{"compound": "B-substituted AlN in the layered hexagonal phase, kept flat, with B at 2.08% cation-site occupancy", "system": "stress-free, one quasi-random Al47BN48 cell", "method": "HSE06 on r2SCAN+rVV10 geometries", "remark": "not checked against measurements", "highest occupied level relative to that of the wurtzite phase, aligned at the anions [eV]": 1.27, "conduction-band offset relative to the wurtzite phase, aligned at the anions [eV]": 0.15}
{"compound": "Zn-Zr co-doped h-BN-like AlN (12.5% Zn, 12.5% Zr of cation sites), constrained to be planar", "system": "stress-free, one quasi-random Al36Zn6Zr6N48 cell", "method": "HSE06 on r2SCAN+rVV10 geometries", "remark": "not checked against measurements", "highest occupied level relative to that of the wurtzite phase, aligned at the anions [eV]": 0.90, "conduction-band offset relative to the wurtzite phase, aligned at the anions [eV]": 0.16}
{"compound": "hexagonal GaN (layered, sheets fixed flat) with an average Sc cation-site occupancy of 50% and the dopants limited to every second layer perpendicular to c", "system": "stress-free, Ga24Sc24N48 cell", "method": "HSE06 on r2SCAN+rVV10 geometries", "remark": "not checked against measurements", "highest occupied level relative to that of the wurtzite phase, aligned at the anions [eV]": 1.18, "conduction-band offset relative to the wurtzite phase, aligned at the anions [eV]": -0.68}
{"compound": "rock salt AlN with Zn on 16.7% of the cation sites and Ta on 8.33% of the cation sites", "system": "stress-free, one quasi-random Al36Zn8Ta4N48 cell", "method": "HSE06 on r2SCAN+rVV10 geometries", "remark": "not checked against measurements", "highest occupied level relative to that of the wurtzite phase, aligned at the anions [eV]": 0.11, "conduction-band offset relative to the wurtzite phase, aligned at the anions [eV]": -0.58}
{"compound": "layered hexagonal (held flat) GaN with B on 25% of the cation sites", "system": "stress-free, one quasi-random Ga36B12N48 cell", "method": "HSE06 on r2SCAN+rVV10 geometries", "remark": "not checked against measurements", "highest occupied level relative to that of the wurtzite phase, aligned at the anions [eV]": -0.02, "conduction-band offset relative to the wurtzite phase, aligned at the anions [eV]": -0.48}
{"compound": "Mg+Zr co-substituted rocksalt GaN (cation-site fractions: 8.33% Mg, 8.33% Zr)", "system": "stress-free, one quasi-random Ga40Mg4Zr4N48 cell", "method": "HSE06 on r2SCAN+rVV10 geometries", "remark": "not checked against measurements", "highest occupied level relative to that of the wurtzite phase, aligned at the anions [eV]": 0.14, "conduction-band offset relative to the wurtzite phase, aligned at the anions [eV]": -0.55}
{"compound": "Al-substituted Ga0.75Sc0.25N in the layered hexagonal phase, kept flat, with Al at 16.7% cation-site occupancy", "system": "stress-free, one quasi-random Ga28Sc12Al8N48 cell", "method": "HSE06 on r2SCAN+rVV10 geometries", "remark": "not checked against measurements", "highest occupied level relative to that of the wurtzite phase, aligned at the anions [eV]": 0.92, "conduction-band offset relative to the wurtzite phase, aligned at the anions [eV]": -0.03}
{"compound": "rock salt GaN with Lu on 4.17% of the cation sites", "system": "stress-free, one quasi-random Ga46Lu2N48 cell", "method": "HSE06 on r2SCAN+rVV10 geometries", "remark": "not checked against measurements", "highest occupied level relative to that of the wurtzite phase, aligned at the anions [eV]": 0.28, "conduction-band offset relative to the wurtzite phase, aligned at the anions [eV]": -1.19}
{"compound": "layered hexagonal (held flat) AlN with Hf on 6.25% of the cation sites and compensating vacancies on 2.08% of the cation sites", "system": "stress-free, one quasi-random Al44Hf3N48 cell", "method": "HSE06 on r2SCAN+rVV10 geometries", "remark": "not checked against measurements", "highest occupied level relative to that of the wurtzite phase, aligned at the anions [eV]": -0.03, "conduction-band offset relative to the wurtzite phase, aligned at the anions [eV]": 0.26}
{"compound": "Ca+Zr co-substituted rocksalt Al0.75Sc0.25N (cation-site fractions: 2.08% Ca, 2.08% Zr)", "system": "stress-free, one quasi-random Al34Sc12ZrCaN48 cell", "method": "HSE06 on r2SCAN+rVV10 geometries", "remark": "not checked against measurements", "highest occupied level relative to that of the wurtzite phase, aligned at the anions [eV]": 1.08, "conduction-band offset relative to the wurtzite phase, aligned at the anions [eV]": -1.03}
{"compound": "zinc blende GaN with Ca on 8.33% of the cation sites and Ta on 4.17% of the cation sites", "system": "stress-free, one quasi-random Ga42Ca4Ta2N48 cell", "method": "HSE06 on r2SCAN+rVV10 geometries", "remark": "not checked against measurements", "highest occupied level relative to that of the wurtzite phase, aligned at the anions [eV]": 0.33, "conduction-band offset relative to the wurtzite phase, aligned at the anions [eV]": -0.22}
{"compound": "Zn+Hf co-substituted rocksalt GaN (cation-site fractions: 8.33% Zn, 8.33% Hf)", "system": "stress-free, one quasi-random Ga40Zn4Hf4N48 cell", "method": "HSE06 on r2SCAN+rVV10 geometries", "remark": "not checked against measurements", "highest occupied level relative to that of the wurtzite phase, aligned at the anions [eV]": 0.03, "conduction-band offset relative to the wurtzite phase, aligned at the anions [eV]": -0.74}
{"compound": "hexagonal AlN (layered, sheets fixed flat) with an average In cation-site occupancy of 25% and the dopants limited to every second layer perpendicular to c", "system": "stress-free, Al36In12N48 cell", "method": "HSE06 on r2SCAN+rVV10 geometries", "remark": "not checked against measurements", "highest occupied level relative to that of the wurtzite phase, aligned at the anions [eV]": 0.53, "conduction-band offset relative to the wurtzite phase, aligned at the anions [eV]": 0.32}
{"compound": "zinc-blende Al0.67Sc0.33N co-doped with 4.17% Ti on the cation sublattice and 4.17% C on the anion sublattice", "system": "stress-free, one quasi-random Al30Sc16Ti2C2N46 cell", "method": "HSE06 on r2SCAN+rVV10 geometries", "remark": "not checked against measurements", "highest occupied level relative to that of the wurtzite phase, aligned at the anions [eV]": -0.14, "conduction-band offset relative to the wurtzite phase, aligned at the anions [eV]": -0.60}
{"compound": "zinc blende GaN with Lu on 16.7% of the cation sites", "system": "stress-free, one quasi-random Ga40Lu8N48 cell", "method": "HSE06 on r2SCAN+rVV10 geometries", "remark": "not checked against measurements", "highest occupied level relative to that of the wurtzite phase, aligned at the anions [eV]": -0.09, "conduction-band offset relative to the wurtzite phase, aligned at the anions [eV]": -0.15}
{"compound": "Zn+Ti co-substituted rocksalt GaN (cation-site fractions: 12.5% Zn, 12.5% Ti)", "system": "stress-free, one quasi-random Ga36Zn6Ti6N48 cell", "method": "HSE06 on r2SCAN+rVV10 geometries", "remark": "not checked against measurements", "highest occupied level relative to that of the wurtzite phase, aligned at the anions [eV]": 0.04, "conduction-band offset relative to the wurtzite phase, aligned at the anions [eV]": -0.05}
{"compound": "Ca-Zr codoped zincblende GaN with 25% and 25% of the cations replaced, respectively", "system": "stress-free, one quasi-random Ga24Ca12Zr12N48 cell", "method": "HSE06 on r2SCAN+rVV10 geometries", "remark": "not checked against measurements", "highest occupied level relative to that of the wurtzite phase, aligned at the anions [eV]": -0.05, "conduction-band offset relative to the wurtzite phase, aligned at the anions [eV]": -0.30}
{"compound": "rs-Al0.67Sc0.33N with 8.33 cation% Ga", "system": "stress-free, one quasi-random Al28Sc16Ga4N48 cell", "method": "HSE06 on r2SCAN+rVV10 geometries", "remark": "not checked against measurements", "highest occupied level relative to that of the wurtzite phase, aligned at the anions [eV]": 1.06, "conduction-band offset relative to the wurtzite phase, aligned at the anions [eV]": -0.90}
{"compound": "rock salt ZnO with uncompensated vacancies on 6.25% of the O sites", "system": "stress-free, Zn48O45 cell", "method": "HSE06 on r2SCAN+rVV10 geometries", "remark": "not checked against measurements; an electronic state is unsure", "highest occupied level relative to that of the wurtzite phase, aligned at the anions [eV]": 1.61, "conduction-band offset relative to the wurtzite phase, aligned at the anions [eV]": -0.51}
{"compound": "La-substituted Al0.67Sc0.33N in the layered hexagonal phase, kept flat, with La at 8.33% cation-site occupancy", "system": "stress-free, one quasi-random Al28Sc16La4N48 cell", "method": "HSE06 on r2SCAN+rVV10 geometries", "remark": "not checked against measurements", "highest occupied level relative to that of the wurtzite phase, aligned at the anions [eV]": 0.78, "conduction-band offset relative to the wurtzite phase, aligned at the anions [eV]": -0.76}
{"compound": "zinc-blende Al0.67Sc0.33N doped with 12.5% Ca on the cation sublattice and compensated by 4.17% vacancies on the N sublattice", "system": "stress-free, one quasi-random Al26Sc16Ca6N46 cell", "method": "HSE06 on r2SCAN+rVV10 geometries", "remark": "not checked against measurements", "highest occupied level relative to that of the wurtzite phase, aligned at the anions [eV]": -0.16, "conduction-band offset relative to the wurtzite phase, aligned at the anions [eV]": -0.31}
{"compound": "Mg-substituted ZnO in the layered hexagonal phase, kept flat, with Mg at 41.7% cation-site occupancy", "system": "stress-free, one quasi-random Zn28Mg20O48 cell", "method": "HSE06 on r2SCAN+rVV10 geometries", "remark": "not checked against measurements", "highest occupied level relative to that of the wurtzite phase, aligned at the anions [eV]": 0.34, "conduction-band offset relative to the wurtzite phase, aligned at the anions [eV]": 0.14}
{"compound": "zinc blende Al0.75Sc0.25N with La on 12.5% of the cation sites", "system": "stress-free, one quasi-random Al30Sc12La6N48 cell", "method": "HSE06 on r2SCAN+rVV10 geometries", "remark": "not checked against measurements", "highest occupied level relative to that of the wurtzite phase, aligned at the anions [eV]": -0.16, "conduction-band offset relative to the wurtzite phase, aligned at the anions [eV]": -0.34}
{"compound": "Gd-substituted Al0.75Sc0.25N in the layered hexagonal phase, kept flat, with Gd at 2.08% cation-site occupancy", "system": "stress-free, one quasi-random Al35Sc12GdN48 cell", "method": "HSE06 on r2SCAN+rVV10 geometries", "remark": "not checked against measurements; 4f levels left out", "highest occupied level relative to that of the wurtzite phase, aligned at the anions [eV]": 1.34, "conduction-band offset relative to the wurtzite phase, aligned at the anions [eV]": -0.43}